ωB97X-D3(BJ) gives the transition state of the gas-phase ligand exchange MoO2(acac)2 + AlCl3 → MoO2(acac)Cl + Al(acac)Cl2 (singlet path; acac: acetylacetonate) an imag. freq. (abs. value) of 61 cm⁻¹ and a Hirshfeld fragment charge (first reactant) of 0.26 e. B3LYP-D4/C-PCM predicts that TS2 of aqueous HF2⁻/NH4⁺ etching of the Si-N bond in Si(NH2)F2-NHSiH3, a silicon nitride cluster (3 further explicit waters, etchant at 1 mol/L, its parts already together, associative path; at this point: H transfer) has an unsigned wavenumber of the imaginary mode of 797 cm⁻¹. ωB97X-D3(BJ) gives the transition state of the gas-phase protolysis In(CH3)2(NH2) + NH3 → In(CH3)(NH2)2 + CH4 (singlet path) an imag. freq. (abs. value) of 1594 cm⁻¹ and a Hirshfeld fragment charge (first reactant) of 0.03 e. B3LYP-D4/C-PCM predicts that the second transition state in the aqueous cleavage of the Si-N bond of Si(NH2)3-NHSi(OH)3 (a cluster model of silicon nitride) by HF with H3O⁺ (3 further explicit waters, etchant at 1 mol/L, its parts already together, associative path; at this point: Si-O forms) has an unsigned wavenumber of the imaginary mode of 51 cm⁻¹ and an angle θ between the incipient bond and the bond to the leaving group (LG) of 173 degrees. ωB97X-D3(BJ) predicts that the transition state of the gas-phase ligand exchange BCl3 + Si(CH3)3(N(CH3)2) → BCl2N(CH3)2 + SiCl(CH3)3 (singlet PES) has an imag. freq. (abs. value) of 158 cm⁻¹ and a Hirshfeld fragment charge (first reactant) of -0.15 e. ωB97X-D3(BJ) predicts that the transition state of the gas-phase oxidative addition Rh(CH2CHCH2)(CO) + SiH2Cl2 → Rh(CH2CHCH2)(SiH2Cl)Cl(CO) (singlet path) has an imag. freq. (abs. value) of 205 cm⁻¹ and a Hirshfeld fragment charge (first reactant) of 0.12 e. ωB97X-D3(BJ) predicts that the gas-phase TS for protolytic formation of NbH2F3 from NbHF4 and H2 with release of HF (singlet PES) has an imag. freq. (abs. value) of 764 cm⁻¹, a length of the additional Nb-H bond between the two reactants of 2.03 Å, a Mayer bond order of the extra niobium–hydrogen bond connecting the two reactant fragments of 0.20 and a Hirshfeld fragment charge (first reactant) of -0.04 e. ωB97X-D3(BJ) predicts that the transition state of the gas-phase oxidative addition Rh(EtCp) + CH3OH → RhH(CH3O)(EtCp) (singlet PES) has an imag. freq. (abs. value) of 1286 cm⁻¹, a length of the additional Rh-C bond between the two reactants of 2.33 Å, a Mayer bond order of the extra rhodium–carbon bond connecting the two reactant fragments of 0.23, a length of the additional Rh-H bond between the two reactants of 1.88 Å, a Mayer bond order of the extra rhodium–hydrogen bond connecting the two reactant fragments of 0.22 and a Hirshfeld fragment charge (first reactant) of 0.10 e. ωB97X-D3(BJ) gives the transition state of the gas-phase ligand exchange Rh(EtCp)(CO)2 + AlH3 → RhH(CO)2 + AlH2(EtCp) (singlet pathway, elementary step 1 of 2) an imag. freq. (abs. value) of 204 cm⁻¹, a length of the additional Rh-Al bond between the two reactants of 2.90 Å, a Mayer bond order of the extra rhodium–aluminum bond connecting the two reactant fragments of 0.19 and a Hirshfeld fragment charge (first reactant) of 0.27 e. ωB97X-D3(BJ) predicts that the transition state for the protolysis reaction RhCl3 + HN(CH3)2 → Rh(N(CH3)2)Cl2 + HCl in the gas phase (singlet PES) has an imag. freq. (abs. value) of 182 cm⁻¹, a length of the additional Rh-C bond between the two reactants of 2.28 Å, a Mayer bond order of the extra rhodium–carbon bond connecting the two reactant fragments of 0.24, a length of the additional Rh-H bond between the two reactants of 1.83 Å, a Mayer bond order of the extra rhodium–hydrogen bond connecting the two reactant fragments of 0.28 and a Hirshfeld fragment charge (first reactant) of -0.19 e. ωB97X-D3(BJ) gives the transition state of the gas-phase protolysis TaH3Cp2 + HCOOH → TaH3(HCOO)Cp + CpH (singlet path) an imag. freq. (abs. value) of 1049 cm⁻¹ and a Hirshfeld fragment charge (first reactant) of 0.06 e. ωB97X-D3(BJ) predicts that the transition state of the gas-phase ligand exchange Cu(P(CH3)3)Cp + Al(CH3)3 → Cu(P(CH3)3)(CH3) + Al(CH3)2Cp (singlet pathway, elementary step 1 of 2) has an imag. freq. (abs. value) of 55 cm⁻¹ and a Hirshfeld fragment charge (first reactant) of 0.32 e. ωB97X-D3(BJ) gives the transition state of the gas-phase abstraction Al(CH3CH(CH3)O)(CH3)2 + H → Al(CH3C(CH3)O)(CH3)2 + H2 (along the doublet reaction coordinate) an imag. freq. (abs. value) of 535 cm⁻¹, a length of the additional Al-H bond between the two reactants of 2.16 Å, a Mayer bond order of the extra aluminum–hydrogen bond connecting the two reactant fragments of 0.25, a Hirshfeld fragment charge (first reactant) of -0.05 e and an integrated spin density on the atoms of reactant 1 of 0.47. ωB97X-D3(BJ) gives the transition state of the gas-phase protolysis MoBr4 + H2O2 → Mo(OOH)Br3 + HBr (triplet path) an imag. freq. (abs. value) of 693 cm⁻¹, a Hirshfeld fragment charge (first reactant) of -0.08 e and an integrated spin density on the atoms of reactant 1 of 1.96. B3LYP-D4/C-PCM predicts that the first-order saddle point for water cleavage of the W-O bond of WO2(OH)-OWO2OH (a cluster model of WO3) in the aqueous phase (3 further explicit waters, in pure water, hydrolysis; at this point: W-O breaks) has an unsigned wavenumber of the imaginary mode of 46 cm⁻¹. ωB97X-D3(BJ) gives the transition state of the gas-phase ligand exchange Ru(acac)3 + BH3 → RuH(acac)2 + BH2OC(CH3)(CHC(CH3)(O)) (doublet path, step 1 of 2; acac: acetylacetonate) an imag. freq. (abs. value) of 185 cm⁻¹, a length of the additional Ru-B bond between the two reactants of 2.77 Å, a Mayer bond order of the extra ruthenium–boron bond connecting the two reactant fragments of 0.14, a Hirshfeld fragment charge (first reactant) of 0.33 e and an integrated spin density on the atoms of reactant 1 of 0.93. B3LYP-D4/C-PCM gives the 3rd TS for Hf-O cleavage with HF2⁻(aq) as the etching species and the Hf(OH)3-OHf(OH)3 cluster standing in for HfO2 (2 further explicit waters, etchant at 1 mol/L, a path on which the metal first binds the new group; at this point: Hf-F forms) an unsigned wavenumber of the imaginary mode of 81 cm⁻¹. ωB97X-D3(BJ) gives the TaI5 + SiH(CH3)3 → TaHI4 + SiI(CH3)3 ligand-exchange transition state in the gas phase (singlet PES) an imag. freq. (abs. value) of 143 cm⁻¹, a length of the additional Ta-Si bond between the two reactants of 3.47 Å, a Mayer bond order of the extra tantalum–silicon bond connecting the two reactant fragments of 0.14 and a Hirshfeld fragment charge (first reactant) of -0.06 e. ωB97X-D3(BJ) gives the transition state of the gas-phase protolysis Ti(N(CH3)2)3Cp + HCOOH → Ti(N(CH3)2)2(HCOO)Cp + HN(CH3)2 (singlet pathway, elementary step 1 of 2) an imag. freq. (abs. value) of 507 cm⁻¹ and a Hirshfeld fragment charge (first reactant) of 0.25 e. ωB97X-D3(BJ) predicts that the transition state of the gas-phase abstraction Ir(Me-amd)(CO)2 + Cl → Ir(CH3NC(CH3)NCH2)(CO)2 + HCl (doublet path; Me-amd: N,N'-dimethylacetamidinate) has an imag. freq. (abs. value) of 532 cm⁻¹, a length of the additional Ir-Cl bond between the two reactants of 3.25 Å, a Mayer bond order of the extra iridium–chlorine bond connecting the two reactant fragments of 0.21, a length of the additional N-Cl bond between the two reactants of 3.06 Å, a Mayer bond order of the extra nitrogen–chlorine bond connecting the two reactant fragments of 0.13 and a Hirshfeld fragment charge (first reactant) of 0.39 e. ωB97X-D3(BJ) gives the transition state of the gas-phase abstraction Rh(C2H4)2(acac) + O → Rh(CH3C(O)CHC(CH2)O)(C2H4)2 + OH (triplet path; acac: acetylacetonate) an imag. freq. (abs. value) of 1578 cm⁻¹, a Hirshfeld fragment charge (first reactant) of 0.13 e and an integrated spin density on the atoms of reactant 1 of 0.52. ωB97X-D3(BJ) predicts that the gas-phase TS for protolytic formation of HfBrF3 from HfF4 and HBr with release of HF (singlet PES) has an imag. freq. (abs. value) of 494 cm⁻¹ and a Hirshfeld fragment charge (first reactant) of -0.06 e. ωB97X-D3(BJ) gives the transition state of the gas-phase reaction Hf(MeCp)2(CH3)2 + Si(OH)(CH3)(OSiH3)2 → Hf(OSi(CH3)(OSiH3)2)(MeCp)2(CH3) + CH4 (singlet path; second reactant: a molecular model of a silanol beside a methyl; surface modeled: a low-k organosilicate) an imag. freq. (abs. value) of 316 cm⁻¹, a length of the additional Hf-H bond between the two reactants of 2.23 Å, a Mayer bond order of the extra hafnium–hydrogen bond connecting the two reactant fragments of 0.13 and a Hirshfeld fragment charge (first reactant) of 0.04 e. ωB97X-D3(BJ) predicts that the transition state of the gas-phase oxidative addition WCp2 + Cl2 → WCp2Cl2 (singlet PES) (remark: spin-contaminated) has an imag. freq. (abs. value) of 30 cm⁻¹ and a Hirshfeld fragment charge (first reactant) of -0.05 e.